{"compound": "MoWAl", "space_group": "Fmm2", "method": "hybrid DFT (HSE06)", "formation energy per atom [eV atom⁻¹]": -0.1}
{"compound": "BaHSBr", "space_group": "P63mc, No. 186", "method": "DFT (r2SCAN)", "formation energy per atom [eV atom⁻¹]": -1.7}
{"compound": "V2WC2", "space_group": "R3m, No. 160", "method": "DFT (r2SCAN)", "formation energy per atom [eV atom⁻¹]": -0.4}
{"compound": "Zn4Se3Te", "space_group": "I-42m, No. 121", "method": "DFT-PBEsol", "formation energy per atom [eV atom⁻¹]": -0.6}
{"compound": "LaHBrI", "space_group": "P63mc, No. 186", "method": "vdW-DF3-opt1", "formation energy per atom [eV atom⁻¹]": -1.7}
{"compound": "LiYCl4", "space_group": "C2/m, No. 12", "method": "DFT (LDA)", "remark": "doubtful: it includes the strain energy of another functional's geometry", "formation energy per atom [eV atom⁻¹]": -2.3}
{"compound": "NbIrZn", "space_group": "P-6m2", "method": "DFT (LDA)", "formation energy per atom [eV atom⁻¹]": -0.4}
{"compound": "Hf4TeSe3", "space_group": "I4mm", "method": "r2SCAN+D3(BJ)", "formation energy per atom [eV atom⁻¹]": -1.1}
{"compound": "Zn2SCl2", "space_group": "P-3m1, No. 164", "method": "rVV10", "formation energy per atom [eV atom⁻¹]": -1.0}
{"compound": "ScPdZnSn", "space_group": "F-43m", "method": "hybrid DFT (HSE06)", "formation energy per atom [eV atom⁻¹]": -0.7}
{"compound": "ZrTa3Ge2", "space_group": "Fmm2", "method": "DFT-PBEsol", "formation energy per atom [eV atom⁻¹]": -0.4}
{"compound": "La5YAu4In2", "space_group": "I4mm", "method": "PET-OMat-S (machine-learned potential)", "formation energy per atom [eV atom⁻¹]": -0.7}